Simulation summary

TiRhBi (F-43m) / r2SCAN / band edge's slope at 300 K (valence edge at a fixed lattice) 0.10 meV/K / band edge's zero point shift (valence edge at a fixed lattice) 17 meV / band edge's shift at 300 K (valence edge at a fixed lattice) 38 meV
Co3InSnS2 (R-3m) / r2SCAN / band edge's slope at 300 K (valence edge at a fixed lattice) 0.05 meV/K / band edge's zero point shift (valence edge at a fixed lattice) 10 meV / band edge's shift at 300 K (valence edge at a fixed lattice) 20 meV
tetragonal GeO4Si (#82) / r2SCAN / band edge's slope at 300 K (valence edge at a fixed lattice) 0.85 meV/K / band edge's zero point shift (valence edge at a fixed lattice) 577 meV / band edge's shift at 300 K (valence edge at a fixed lattice) 742 meV
orthorhombic Al4Bi2O9 (#55) / r2SCAN / band edge's slope at 300 K (conduction edge at a fixed lattice) -0.27 meV/K / band edge's zero point shift (conduction edge at a fixed lattice) -168 meV / band edge's shift at 300 K (conduction edge at a fixed lattice) -212 meV
VOF3 (P21/c) / r2SCAN / band edge's slope at 300 K (valence edge at a fixed lattice) 0.74 meV/K / band edge's zero point shift (valence edge at a fixed lattice) 487 meV / band edge's shift at 300 K (valence edge at a fixed lattice) 634 meV
CuPt2S4 (P2/m) / r2SCAN / band edge's slope at 300 K (valence edge at a fixed lattice) 0.00 meV/K / band edge's zero point shift (valence edge at a fixed lattice) 8 meV / band edge's shift at 300 K (valence edge at a fixed lattice) 4 meV
paracostibite (cobalt sulfoantimonide) / r2SCAN / band edge's slope at 300 K (conduction edge at a fixed lattice) -0.11 meV/K / band edge's zero point shift (conduction edge at a fixed lattice) -17 meV / band edge's shift at 300 K (conduction edge at a fixed lattice) -39 meV
La3AgSnSe7 (P63) / r2SCAN / band edge's slope at 300 K (conduction edge at a fixed lattice) -0.48 meV/K / band edge's zero point shift (conduction edge at a fixed lattice) -70 meV / band edge's shift at 300 K (conduction edge at a fixed lattice) -174 meV
rock-salt CaS (Fm-3m) / r2SCAN / band edge's slope at 300 K (valence edge at a fixed lattice) 0.21 meV/K / band edge's zero point shift (valence edge at a fixed lattice) 87 meV / band edge's shift at 300 K (valence edge at a fixed lattice) 121 meV
tetragonal BiF4Li (#88) / r2SCAN / band edge's slope at 300 K (conduction edge at a fixed lattice) -0.99 meV/K / band edge's zero point shift (conduction edge at a fixed lattice) -410 meV / band edge's shift at 300 K (conduction edge at a fixed lattice) -584 meV
trigonal LaO6SbSn (#149) / r2SCAN / band edge's slope at 300 K (valence edge at a fixed lattice) 0.66 meV/K / band edge's zero point shift (valence edge at a fixed lattice) 357 meV / band edge's shift at 300 K (valence edge at a fixed lattice) 483 meV
zincblende beryllium monosulfide / r2SCAN / band edge's slope at 300 K (valence edge at a fixed lattice) 0.19 meV/K / band edge's zero point shift (valence edge at a fixed lattice) 111 meV / band edge's shift at 300 K (valence edge at a fixed lattice) 140 meV
otavite (CdCO3) (R-3c) / r2SCAN / band edge's slope at 300 K (valence edge at a fixed lattice) 0.48 meV/K / band edge's zero point shift (valence edge at a fixed lattice) 274 meV / band edge's shift at 300 K (valence edge at a fixed lattice) 363 meV
2H-moly disulfide / r2SCAN / band edge's slope at 300 K (conduction edge at a fixed lattice) -0.18 meV/K / band edge's zero point shift (conduction edge at a fixed lattice) -38 meV / band edge's shift at 300 K (conduction edge at a fixed lattice) -70 meV
orthorhombic BaCuS3Sc (#63) / r2SCAN / band edge's slope at 300 K (valence edge at a fixed lattice) 0.10 meV/K / band edge's zero point shift (valence edge at a fixed lattice) 57 meV / band edge's shift at 300 K (valence edge at a fixed lattice) 71 meV
CuInGa4Se8 (P-42m) / r2SCAN / band edge's slope at 300 K (valence edge at a fixed lattice) 0.22 meV/K / band edge's zero point shift (valence edge at a fixed lattice) 40 meV / band edge's shift at 300 K (valence edge at a fixed lattice) 87 meV
monoclinic Ga7N8Sc (#8) / r2SCAN / band edge's slope at 300 K (conduction edge at a fixed lattice) -0.17 meV/K / band edge's zero point shift (conduction edge at a fixed lattice) -88 meV / band edge's shift at 300 K (conduction edge at a fixed lattice) -117 meV
Rb6AlSb3 (P21/m) / r2SCAN (remark: The slope is steeper than 3 meV/K, far beyond any that we have tested, so it's doubtful; By 300 K the gap moves by over half of itself, which is too much for a theory of second order) / band edge's slope at 300 K (conduction edge at a fixed lattice) -2.16 meV/K / band edge's zero point shift (conduction edge at a fixed lattice) -133 meV / band edge's shift at 300 K (conduction edge at a fixed lattice) -687 meV
MgGeP2 (I-42d) / r2SCAN / band edge's slope at 300 K (conduction edge at a fixed lattice) -0.21 meV/K / band edge's zero point shift (conduction edge at a fixed lattice) -40 meV / band edge's shift at 300 K (conduction edge at a fixed lattice) -82 meV
α-B (R-3m) / r2SCAN / band edge's slope at 300 K (valence edge at a fixed lattice) 0.02 meV/K / band edge's zero point shift (valence edge at a fixed lattice) 36 meV / band edge's shift at 300 K (valence edge at a fixed lattice) 37 meV
rhombohedral lithium niobite (#160) / r2SCAN / band edge's slope at 300 K (conduction edge at a fixed lattice) -0.43 meV/K / band edge's zero point shift (conduction edge at a fixed lattice) -214 meV / band edge's shift at 300 K (conduction edge at a fixed lattice) -290 meV
wurtzite-stannite CdCu2Se4Si / r2SCAN / band edge's slope at 300 K (conduction edge at a fixed lattice) -0.11 meV/K / band edge's zero point shift (conduction edge at a fixed lattice) -21 meV / band edge's shift at 300 K (conduction edge at a fixed lattice) -45 meV
monoclinic Ga2S3 (Cc) / r2SCAN / band edge's slope at 300 K (conduction edge at a fixed lattice) -0.48 meV/K / band edge's zero point shift (conduction edge at a fixed lattice) -81 meV / band edge's shift at 300 K (conduction edge at a fixed lattice) -183 meV
Cu2MgSiSe4 (Pmn21) / r2SCAN / band edge's slope at 300 K (valence edge at a fixed lattice) 0.02 meV/K / band edge's zero point shift (valence edge at a fixed lattice) 23 meV / band edge's shift at 300 K (valence edge at a fixed lattice) 22 meV
hexagonal CaO11Ta4 (#182) / r2SCAN / band edge's slope at 300 K (conduction edge at a fixed lattice) -0.18 meV/K / band edge's zero point shift (conduction edge at a fixed lattice) -290 meV / band edge's shift at 300 K (conduction edge at a fixed lattice) -322 meV
TiGe2O6 (C2/c) / r2SCAN / band edge's slope at 300 K (conduction edge at a fixed lattice) -0.34 meV/K / band edge's zero point shift (conduction edge at a fixed lattice) -293 meV / band edge's shift at 300 K (conduction edge at a fixed lattice) -347 meV
monoclinic CdMg2Te3 (#9) / r2SCAN / band edge's slope at 300 K (conduction edge at a fixed lattice) -0.29 meV/K / band edge's zero point shift (conduction edge at a fixed lattice) -33 meV / band edge's shift at 300 K (conduction edge at a fixed lattice) -103 meV
stannite Cu2SiTe4Zn (#121) / r2SCAN / band edge's slope at 300 K (conduction edge at a fixed lattice) -0.15 meV/K / band edge's zero point shift (conduction edge at a fixed lattice) -17 meV / band edge's shift at 300 K (conduction edge at a fixed lattice) -53 meV
hexagonal CuLa3Se7Sn (#173) / r2SCAN / band edge's slope at 300 K (valence edge at a fixed lattice) 0.25 meV/K / band edge's zero point shift (valence edge at a fixed lattice) 45 meV / band edge's shift at 300 K (valence edge at a fixed lattice) 97 meV
hexagonal N2SZr2 (#194) / r2SCAN / band edge's slope at 300 K (conduction edge at a fixed lattice) -0.03 meV/K / band edge's zero point shift (conduction edge at a fixed lattice) -54 meV / band edge's shift at 300 K (conduction edge at a fixed lattice) -56 meV
orthorhombic Mg2OS (#59) / r2SCAN / band edge's slope at 300 K (valence edge at a fixed lattice) 0.28 meV/K / band edge's zero point shift (valence edge at a fixed lattice) 199 meV / band edge's shift at 300 K (valence edge at a fixed lattice) 236 meV
tetragonal BST 50/50 (#107) / r2SCAN / band edge's slope at 300 K (valence edge at a fixed lattice) 0.05 meV/K / band edge's zero point shift (valence edge at a fixed lattice) 229 meV / band edge's shift at 300 K (valence edge at a fixed lattice) 216 meV